DFT results

crystal  symmetry  system  method  remark  result
Si(100)-(2×1):H with H–Si–Si–H dimers  -  C atom (in C2HF3O2; bonded to 3 F and C) of reacted CF3COOH (inserted into a surface Si-Si bond), adsorbate coverage of 0.85 per nm²  HSE06 ΔSCF on r2SCAN+rVV10 geometries  other products may be lower; less sure, as electrons probably drifted into a level that the hole pulls down  C 1s core ionization energy (relative to the vacuum level of the surface with no adsorbate, calibrated using one experimental peak) 297.00 eV
gas-phase reaction SiMe3(NC4H8) + HF → SiMe3F + pyrrolidine  -  NC4H8: pyrrolidino  transition-state theory on ωB97M(2)//PBE0-D3(BJ)  not checked against measurements; the barrier from the reactants' complex may be much higher  log10 of the pseudo-first-order rate constant in s⁻¹ at 100 Pa of co-reactant and 200 °C 0.8; log10 of the pseudo-first-order rate constant in s⁻¹ at 100 Pa of co-reactant and 300 °C 1.0; log10 of the pseudo-first-order rate constant in s⁻¹ at 100 Pa of co-reactant and 400 °C 1.2
the reaction Ru(acac)2(CO)2* → Ru(acac)(CO)2* + acac* on Ru(0001)  -  acac: acetylacetonate  harmonic transition-state theory on RPBE//rev-vdW-DF2  DFT didn't follow the whole path  lg(k_rev/s⁻¹) at 300 °C, site-normalised, unit coverages -0.3; log10 of the reaction probability per incident gas molecule at 300 °C -19.1
adsorbate-free Ir(111)  -  C atom (bonded to 3 H and N; one of 3 alike) of intact adsorbed NMe3, adsorbate coverage of 0.98 per nm²  r2SCAN+rVV10  -  smallest bonded C–H distance 1.09 angstrom; longest C–H bond length 1.10 angstrom; C-N bond distance 1.48 angstrom; vertical distance above the highest heavy atom of the adsorbate-free surface 2.9 angstrom
gaseous Y(EtCp)2⁺  -  singlet, rearranged, cation of: bis(ethylcyclopentadienyl)yttrium  ωB97X-D3(BJ)  -  ZPE 7.719 eV
EtSH adsorbed on amorphous Si3N4 with 4.3 NH2 and 4.3 NH per nm²  -  intact molecule, surface coverage 0.86 nm^-2  RPA+rSE@PBEsol//r2SCAN+rVV10  not checked against measurements; one small patch, and a learned potential made the glass; the surface is metastable, as it has a lower form  adsorption energy, negative when adsorption is favourable -0.59 eV
melt-quenched amorphous InGaZnO4 (quench rate 270 K/ps)  -  In atom (neighbours O at 2.05, 2.14, 2.17, 2.22 and 2.27 Å; nearest metal In at 3.22 Å; 4.26 Å from the defect) at an O vacancy (charge +1; the missing O was bonded to 3 In and 1 Ga; nearest metals In at 1.5 Å, In at 2.1 Å, In at 2.4 Å, Ga at 2.8 Å and In at 3.6 Å)  r2SCAN  a learned potential made the glass; this form is never the stable one in HSE06  s-projected atomic spin population (PAW sphere) 0.006 electrons; np↑ − np↓ within the atomic PAW sphere 0.003 electrons; net spin of d character in the atom's projector augmented-wave sphere 0.001 electrons
bare wurtzite ZnO(10-10)  -  ordered monolayer of the thiol C10H5F17S (R-SH → RS* + H*, R = 1H,1H,2H,2H-perfluorodecyl, H* on a surface anion), areal density 2.39 nm⁻², 2-molecule supercell  BEEF-vdW on rev-vdW-DF2 geometries  not checked against measurements  per-molecule reaction energy ΔEr (from the uncoated surface and gaseous reactant, ΔEr < 0 favorable) -2.56 eV
α-cristobalite SiO2(101) with 4.9 single silanols per nm²  -  N atom (in C8H19N2OW; bonded to C and W; one of 2 alike) of the adsorbed product of the step O-W(NtBu)2(NMe2)* + H2O → O-W(NtBu)2(OH)* + HNMe2 (earlier: W(NtBu)2(NMe2)2 binds at O-H and loses NMe2 as HNMe2), coverage 0.61 per nm²  PBEsol ΔSCF on r2SCAN+rVV10 geometries  not checked against measurements; the product may have lower forms  core-level N 1s binding-energy shift (relative to N bonded to C and W in gaseous W(NtBu)2(NMe2)2) 0.54 eV
reaction RhO(EtCp)* → Rh(EtCp)* + O* on Rh(111)  -  -  r2SCAN+rVV10//rev-vdW-DF2  this method puts whole depositions too far uphill; the slab's lower magnetic state isn't used  reaction energy with each species adsorbed separately -0.28 eV
amorphous HfO2 between TiN(001) electrodes  -  model's 3 Hf atoms bonded to six O and one N in the amorphous HfO2 in a stack  PBEsol on r2SCAN geometries  atoms' shifts narrowly missed their lab check; one small model of the interface; the stack has a lower, rebuilt form; the shift's zero is unsure by a few tenths of an eV; the frozen core made Hf's shifts 21% too large in test molecules  mean hafnium 4f core-level binding-energy shift (initial state) from the average over the amorphous HfO2 region 3 to 5.5 Å from the metal 0.18 eV; lower end of the range of initial-state Hf 4f XPS shifts relative to the mean line 3 to 5.5 Å away from the metal in amorphous HfO2 -0.06 eV; maximum initial-state Hf 4f core-level shift relative to the mean line in amorphous HfO2 3 to 5.5 Å from the metal 0.31 eV
the gas-phase dissociation CF3CH2I → CH2ICF2 + F  -  parent molecule: 1,1,1-trifluoro-2-iodoethane  PBE0-D3(BJ)//ωB97X-D3(BJ)  not checked against measurements  energy required to break the bond at T = 0 K 4.99 eV
adsorbate-free Mo(110)  -  C atom (bonded to H, 2 C and Hf; one of 10 alike) of intact adsorbed HfCp2Cl2, adsorbate coverage of 0.89 per nm²  RPBE ΔSCF on r2SCAN+rVV10 geometries  its lab check passed, but had no case like this; at best metastable, as a reacted form is lower; a charge-transfer final state, so the main line may lie higher  C 1s XPS peak position on a Fermi-referenced binding-energy scale calibrated with one measured line 285.09 eV
monoclinic zirconia  -  H_{i}-F_{O}, charge +1, spin 1/2, on the O site with 3 Zr at a mean 2.09 Å, about C1 symmetry, nucleus: Zr with 7 O at 2.08 to 2.25 Å, 3.25 Å from the atom with the most spin  DD-PBE0 on HSE06 geometries  this charge is never the stable one  spin density integrated over the atom's Voronoi cell 0.128 electrons
layered h-AlN (constrained flat) with 16.7% In on the cation sublattice and the dopants restricted to every other c-plane  -  Al40In8N48 cell at its equilibrium lattice parameters  r2SCAN  not checked against measurements  energy above the wurtzite phase 343.5 meV per formula unit
bare W(110) versus amorphous Si3N4 with 4.3 NH2 and 4.3 NH per nm²  -  initial uptake of MoOF4 after the inhibitor (dimethylamino)trimethylsilane (100 Pa; a full layer wherever it stays), p_precursor = 10 Pa  transition-state theory on r2SCAN+rVV10 (no better than guessing on published processes)  this method missed its lab check on sticking probabilities; first steps on ideal surfaces, not a film's selectivity; one patch of a glass that a learned potential made; the slab has a lower form; this approach missed its lab check on selectivity; uptake on W(110) may be too low  log10 of the uptake rate ratio of W(110) to Si3N4 at 250 °C 0.0
L10 CuAu  P4/mmm, no. 123  single-crystalline, (101) top surface, in-plane current with I ⟂ [010], specularity parameter p = 0 at all surfaces  RPBE + a Boltzmann size-effect model  not checked against measurements; its bulk resistivity comes from a calculation that missed its lab check; the lattice has imaginary phonons at 295 K in one or more functionals  film resistivity ρ at t = 5 nm, T = 295 K 10.4 uOhm cm; film resistivity ρ at t = 10 nm, T = 295 K 7.02 uOhm cm; film resistivity ρ at t = 20 nm, T = 295 K 5.24 uOhm cm
Si0.5Ge0.5(100)(2×1) with two Cl per dimer (one on each atom)  -  etch step (*Ge)2(*GeCl)SiCl + HCl(g) → (*Ge)(*GeCl)SiCl2 + *GeH (HCl breaking the Si-Ge back bond), at the silicon atom that originally has one 2.04 Å Si-Cl bond and 2.38, 2.39 and 2.46 Å Si-Ge bonds, losing the 2.38 Å bond, 1.22 nm² per cell  HSE06-D3(BJ)//r2SCAN+rVV10 with a ωB97M-V cluster correction  not checked against measurements; one random arrangement of the alloy  E_ads = E(surface + reactant) − E(surface) − E(reactant) -0.16 eV; reaction energy from separated reactants to product 0.28 eV
monoclinic hafnium oxide  P21/c, no. 14  Au_{i} defect, charge +1, atom: Au with 6 O at 2.07 to 2.60 Å and 4 Hf at 2.65 to 2.83 Å, part of the defect  HSE06 ΔSCF on r2SCAN geometries  such values missed their lab check, which had only other elements; the frozen core may make Au's shifts too large  Au 4f core-level binding energy shift relative to substitutional Au on the Hf site in charge state -3 1.89 eV
amorphous In-Ga-Zn-O (In:Ga:Zn = 1:2:1)  -  O atom (bonded to 2 In and 1 Ga; 3.38 Å from the defect) at interstitial H (charge -1; as a hydroxyl; nearest metals Ga at 2.5 Å, Ga at 2.6 Å, Ga at 2.9 Å, Ga at 3.0 Å and Zn at 3.2 Å)  HSE06 on r2SCAN geometries  such values missed their lab check; a learned potential made the glass; metals trap two of the electrons, and in HSE06 such forms are almost never as stable as charge +1  ¹⁷O C_Q 5.34 MHz
wurtzite AlN:Mg (12.5% of cation sites) with compensating N vacancies (4.17% of N sites)  -  zero pressure, one Al42Mg6N46 SQS  HSE06  the same calculation in r2SCAN+rVV10 missed its lab check  electromechanical coupling coefficient k_t² 10.2 %
amorphous In-Ga-Zn-O (In:Ga:Zn = 2:1:2)  -  O atom (bonded to 1 In and 3 Zn; 3.34 Å from the defect) at an O vacancy (charge +2; the missing O was bonded to 1 In, 1 Ga and 1 Zn; nearest metals Zn at 2.3 Å, Ga at 2.7 Å, In at 3.0 Å, In at 3.1 Å and Ga at 3.4 Å)  r2SCAN  such values missed their lab check; a learned potential made the glass  ¹⁷O C_Q -2.67 MHz; electric field gradient asymmetry parameter 0.12
gaseous PbMe  -  name: methyllead  binary-encounter-Bethe (BEB) theory on Hartree-Fock orbitals with an ωB97M-V threshold  not checked against measurements; too low, as an outer core shell is left out  electron-impact total ionization cross section (TICS) at 8 eV 0.433 Å²; electron-impact total ionization cross section (TICS) at 10 eV 1.35 Å²; electron-impact total ionization cross section (TICS) at 12 eV 2.29 Å²; electron-impact total ionization cross section (TICS) at 15 eV 3.38 Å²; electron-impact total ionization cross section (TICS) at 20 eV 5.25 Å²; electron-impact total ionization cross section (TICS) at 30 eV 7.28 Å²
nitrogen-on-oxygen substitutional defect in amorphous indium-gallium-zinc oxide (In:Ga:Zn molar ratio of 2:1:3)  -  on the O site with neighbors In (2.05 Å), Zn (2.16 Å), In (2.28 Å) and In (2.29 Å) in the pristine host  HSE06  a learned potential made the glass; not checked against measurements, and a related check on crystals missed; one site in one model  (1+/1-) thermodynamic transition level above the valence band edge 1.62 eV
a shorted capacitor of polar (Pca21) Hf0.5Zr0.5O2 (001) between W(110) electrodes  -  10 cation planes thick, ordered alloy, bcc W strained to fit the film, abrupt single-domain model, polarization counted from cubic fluorite, planes counted from the interface that the polarization points away from  r2SCAN+rVV10  not checked against measurements  out-of-plane polar cation–anion displacement in cation layer 2 0.29 angstrom; out-of-plane polar cation–anion displacement in cation layer 3 0.30 angstrom; out-of-plane polar cation–anion displacement in cation layer 4 0.30 angstrom; out-of-plane polar cation–anion displacement in cation layer 5 0.30 angstrom; out-of-plane polar cation–anion displacement in cation layer 6 0.30 angstrom; out-of-plane polar cation–anion displacement in cation layer 7 0.31 angstrom
hydrogenated silicon nitride glass (SiN:H, H atomic fraction 20%) represented by Si44N62H26  -  one H2 molecule, bottleneck of one cell, ring = 8 Si + 8 N, d(bottleneck center–nearest atom) = 1.86 Å in the unperturbed host, guest–host d_min = 1.91 Å for H···N  transition-state theory on r2SCAN+rVV10  not checked against measurements; the glass is a bond-switching model; uncertain by an order of magnitude or more; a real film may be far more permeable  log10 permeability coefficient (mol m⁻¹ s⁻¹ Pa⁻¹) for that cell at 25 °C, dilute gas -30.9; log10 permeability coefficient (mol m⁻¹ s⁻¹ Pa⁻¹) for that cell at 200 °C, dilute gas -24.5; log10 permeability coefficient (mol m⁻¹ s⁻¹ Pa⁻¹) for that cell at 400 °C, dilute gas -21.2
amorphous In-Ga-Zn-O (In:Ga:Zn = 1:1:4)  -  Ga atom (bonded to 5 O; 3.72 Å from the defect) at an O vacancy (charge +2; the missing O was bonded to 1 In and 3 Zn; nearest metals Zn at 2.0 Å, Zn at 2.3 Å, In at 2.4 Å, Zn at 2.6 Å and Zn at 3.3 Å)  LAK on r2SCAN geometries  such values missed their lab check; a learned potential made the glass  C_Q(⁷¹Ga) -13.0 MHz
gaseous GaCl2(NHtBu)⁻  -  doublet, anion of: (tert-butylamido)dichlorogallium  ωB97X-D3(BJ)  -  minimum center–ligand bond length r(Ga–Cl) 2.277 angstrom; maximum Ga–Cl distance (central atom to ligand) 2.303 angstrom; R_Ga–N 1.897 angstrom; angle Cl-Ga-Cl 107 deg; narrowest Cl–Ga–N angle 102 deg; ∠(Cl–Ga–N)_max 112 deg
SrNiSi3  I4mm  r2SCAN structure  r2SCAN+SOC + Boltzmann transport with a constant mean free path  not checked against measurements  relative resistivity change in a transverse magnetic field (orbital effect, averaged over three axes, B times mean free path of 100 T nm) 1.4 %; relative resistivity change in a transverse magnetic field (orbital effect, averaged over three axes, B times mean free path of 1000 T nm) 35 %; orbital magnetoresistance with field parallel to current (average of three axes, B times mean free path = 100 T nm) 0.65 %; orbital magnetoresistance with field parallel to current (average of three axes, B times mean free path = 1000 T nm) 14 %
elementary step CCHCHCO* + * → CCCHCO* + H* on W(110)  -  -  RPBE//rev-vdW-DF2  not checked against measurements  reaction energy with each species adsorbed separately -0.01 eV
β-Ni3Sb  Fm-3m  r2SCAN structure  r2SCAN  the lattice has imaginary phonons at 295 K in one or more functionals  average Fermi velocity 5.80 ×10⁵ m/s
interstitial Cl in amorphous In-Ga oxide (In:Ga = 1:2)  -  at a site where it rests at charge -1 as a chloride ion, with Cl bonded to Ga at 2.45 Å, In at 2.50 Å, In at 2.67 Å, Fermi level at the conduction band minimum, against ½Cl2  HISS  a learned potential made the glass; not checked against measurements; one site in one model; includes a lasting rearrangement of the glass  defect formation energy E^f[X^q] for q = -1 -0.96 eV